{"formula": "BeCd5Te6", "sg": "P3m1", "xc": "PBEsol", "K_0 [GPa]": 44}
{"formula": "monoclinic KLiMnO2", "sg": "C2/m, #12", "case": "FM", "xc": "PBEsol", "formation energy per atom [eV atom⁻¹]": -1.45}
{"formula": "monoclinic Mg2Cd5STe6", "sg": "Cm, #8", "case": "under uniaxial strain of +2% in the [010] direction", "xc": "r²SCAN", "maximum distance from Cd to its first-shell neighbors [Å]": 2.854, "average Poisson strain [%]": -0.691}
{"formula": "C10H4Cl2N4S4", "sg": "P21/c", "xc": "r2SCAN+D3(BJ)", "formation energy per atom [eV atom⁻¹]": 0.07}
{"formula": "tetragonal ZrTi2Mo", "sg": "P4/mmm, #123", "xc": "WC", "formation energy per atom [eV atom⁻¹]": -0.04}
{"formula": "hexagonal FeCoSi", "sg": "P63/mmc, #194", "case": "cell parameters taken from FeCoGa", "xc": "LDA (VWN)", "N(E) within ~0.2 eV of E_F [states/eV per atom]": 1.149, "spin polarisation near the Fermi level [%]": -47.98, "maximum local spin moment [μ_B]": 2.033}
{"formula": "monoclinic Ta2W5", "sg": "C2/m, #12", "xc": "mBEEF", "formation energy per atom [eV atom⁻¹]": -0.10}
{"formula": "hexagonal ScTaNi4Ga2", "sg": "P-6m2, #187", "xc": "r²SCAN", "formation energy per atom [eV atom⁻¹]": -0.50}
{"formula": "monoclinic Se2F", "sg": "C2/m, #12", "xc": "SevenNet-l3i5+D3(BJ) (machine-learned potential)", "Voigt–Reuss–Hill shear modulus [GPa]": 8.03, "Young's modulus E in the Hill approximation [GPa]": 22.26, "ν (Hill average)": 0.387}
{"formula": "In6N2P3As", "sg": "P3m1", "xc": "r²SCAN", "elastic stiffness c44 [GPa]": 28.06, "ν (Hill average)": 0.316, "Vickers hardness predicted by an empirical model [GPa]": 4.867, "polycrystalline longitudinal elastic wave velocity v_l [km s⁻¹]": 4.699, "polycrystalline shear wave velocity [km s⁻¹]": 2.438, "Debye characteristic temperature from elastic data [K]": 287.5}
{"formula": "tetragonal Cr7Al", "sg": "I4/mmm, #139", "xc": "SOGGA", "theoretical bandgap [eV]": 0.00}
{"formula": "antiperovskite La3InN", "sg": "Pm-3m", "xc": "SCAN", "N(E) within ~0.2 eV of E_F [states/eV per atom]": 0.445}
{"formula": "rhombohedral MgFeCl6", "sg": "R-3, #148", "case": "collinear AFM, moments changing sign from one (10-10) plane to the next", "xc": "HSE06", "maximum local spin moment [μ_B]": 2.282}
{"formula": "Ta3ReS8", "sg": "P-6m2", "case": "+4.5% biaxial strain in the (0001) plane", "xc": "r2SCAN+D3(BJ)", "volume per atom [Å^3/atom]": 20.6}
{"formula": "WCu7", "sg": "Fm-3m", "xc": "HSE06", "theoretical bandgap [eV]": 0.00}
{"formula": "tetragonal Cr13CoIr2", "sg": "P4/mmm, #123", "xc": "MACE-MPA-0 (machine-learned potential)", "elastic stiffness c44 [GPa]": 115.9, "ν (Hill average)": 0.266, "polycrystalline longitudinal elastic wave velocity v_l [km s⁻¹]": 5.649, "polycrystalline shear wave velocity [km s⁻¹]": 3.190, "Debye characteristic temperature from elastic data [K]": 459.9}
{"formula": "rhombohedral BaMgAgGa", "sg": "R3m, #160", "case": "external pressure of 1.5 GPa", "xc": "r²SCAN", "N(E) within ~0.2 eV of E_F [states/eV per atom]": 0.584, "average band velocity magnitude at E_F [10⁵ m/s]": 3.629}
{"formula": "monoclinic Ta2Se3", "sg": "P21/m, #11", "case": "-3% equibiaxial strain in (001)", "xc": "HISS", "N(E) within ~0.2 eV of E_F [states/eV per atom]": 0.269, "strain energy E_s [meV per atom]": 16.73, "mean in-plane stress σ_∥ (positive = tensile) [GPa]": -4.809}
{"formula": "monoclinic Pt3Ni5Ge3Si5", "sg": "Cm, #8", "case": "external pressure of 9 GPa", "xc": "LDA", "theoretical bandgap [eV]": 0.00}
{"formula": "cubic Ge2SiN4", "sg": "Fd-3m, #227", "case": "biaxially strained by -2.25% in the (001) plane, cell otherwise fixed", "xc": "HSE06@PBE", "theoretical smallest direct gap [eV]": 2.964}
{"formula": "VNi3Si2", "sg": "P-6m2", "xc": "r²SCAN", "N(E) within ~0.2 eV of E_F [states/eV per atom]": 0.687}
{"formula": "Ti10Si6C", "sg": "P-31m", "xc": "PET-OMat-S (machine-learned potential)", "formation energy per atom [eV atom⁻¹]": -0.85}
{"formula": "monoclinic Sr2LuBiO6", "sg": "C2/m, #12", "xc": "PBEsol", "Debye characteristic temperature from elastic data [K]": 399.9}
{"formula": "AuInGeSe2S2", "sg": "C2", "case": "-0.8% uniaxial strain along [100]", "xc": "r²SCAN", "CBM effective mass [m_e]": 0.16}
{"formula": "monoclinic Ca2FeCuO4", "sg": "C2/m, #12", "case": "external pressure of 4.5 GPa", "xc": "HSE06", "remark": "doubtful", "theoretical smallest direct gap [eV]": 1.478, "maximum local spin moment [μ_B]": 3.510}
{"formula": "FePt2Ni3", "sg": "Pmmm", "case": "at 4 GPa", "xc": "PBEsol+DMFT", "theoretical bandgap [eV]": 0.00}
{"formula": "Li2WS4", "sg": "I-42m", "xc": "optPBE-vdW", "volume per atom [Å^3/atom]": 25.5}
{"formula": "cubic Rb2LiAsF6", "sg": "Fm-3m, #225", "case": "under uniaxial strain of -2.4% in the [001] direction", "xc": "r²SCAN", "remark": "doubtful", "m_h* (harmonic average over directions) [m_e]": 2.394}
{"formula": "C6H4F4Br2Bi2", "sg": "P-1", "xc": "RS-DDH", "theoretical smallest direct gap [eV]": 2.573}
{"formula": "triclinic ordered FrBr0.2Cl0.2I0.6", "sg": "P1, #1", "case": "P1 configuration, 40% heteroatomic pairs", "xc": "PET-MAD-S 1.6 (machine-learned potential)", "max. Γ phonon freq. (computed cell) [cm-1]": 81.79, "ΔE relative to the Cm ordered structure (37% unlike pairs) [meV per atom]": 0.330}
{"formula": "monoclinic Sb2TeSeS", "sg": "C2/m, #12", "xc": "PET-OMat-S+D3(BJ) (machine-learned potential)", "K_0 [GPa]": 31}
{"formula": "trigonal HfPt2S6", "sg": "P-31m, #162", "xc": "LAK", "remark": "doubtful: it includes the strain energy of another functional's geometry", "formation energy per atom [eV atom⁻¹]": -0.86}